At the MACE-MPA-0 (machine-learned potential) level, a neutral sulfur-on-lead antisite defect (site 1 of 7) in triclinic Pb$_{7}$SSe$_{2}$Te$_{4}$ (P1) (vs. pure elements, 28 atoms/cell) shows a defect formation energy of 1.77 eV.
At the DFT-r2SCAN level, a neutral tin vacancy defect in 312 MAX phase Hf$_{3}$C$_{2}$Sn (vs. pure elements, 36 atoms/cell) shows a defect formation energy of 2.55 eV.
At the DFT-r2SCAN level, a neutral Ga vacancy in Pt6GaGe (I-42m) (32-atom cell, from the pure elements) shows a defect formation energy of 2.66 eV.
At the DFT-r2SCAN level, neutral oxygen at an interstitial site in tetragonal SrAu$_{4}$ZnIn (I$\bar{4}$m2) (vs. pure elements, 28 atoms/cell) shows a defect formation energy of -1.29 eV.
At the DFT-PBEsol level, a neutral silicon-on-gallium antisite defect in tetragonal Ta$_{5}$GaSi$_{2}$ (I4/mcm) (vs. pure elements, 32 atoms/cell) shows a defect formation energy of -0.78 eV.
At the DFT (LDA) level, a neutral phosphorus-on-aluminum antisite defect (next to 3 As and 1 P) in orthorhombic Al$_{6}$PAs$_{5}$ (C222) (vs. pure elements, 48 atoms/cell) (remark: doubtful: it includes the strain energy of another functional's geometry) shows a defect formation energy of 2.71 eV.
At the DFT-r2SCAN level, a neutral nickel vacancy defect in tetragonal ScNi$_{2}$P$_{2}$ (I4/mmm) (vs. pure elements, 25 atoms/cell) shows a defect formation energy of 0.63 eV.
At the DFT-PBEsol level, a neutral Nd vacancy in NdPd₃S₄ (Pm3̄n) (32-atom host supercell, chemical potentials taken from the elemental phases) shows a defect formation energy of 5.93 eV.
At the DFT-r2SCAN level, a neutral magnesium vacancy defect (next to 2 Ga and 10 Mg) in hexagonal Mg$_{14}$GaSn (P$\bar{6}$m2) (vs. pure elements, 32 atoms/cell) shows a defect formation energy of 0.73 eV.
According to DFT-HSE06, a neutral sodium vacancy defect (site 1 of 2) in tetragonal Na$_{2}$MnSnSe$_{4}$ (I$\bar{4}$) (vs. pure elements, 32 atoms/cell) (remark: doubtful: it includes the strain energy of another functional's geometry) has a defect formation energy of 3.19 eV.
At the DFT-PBEsol level, a neutral aluminum vacancy defect (site 3 of 5) in monoclinic Ga$_{3}$Al$_{5}$PAs$_{7}$ (Pm) (vs. pure elements, 32 atoms/cell) shows a defect formation energy of 3.97 eV.
According to DFT-r2SCAN, a neutral Zn vacancy (site 1 of 3) in Pd4AuZn5 (P4/mmm) (40-atom cell, from the pure elements) has a defect formation energy of 1.54 eV.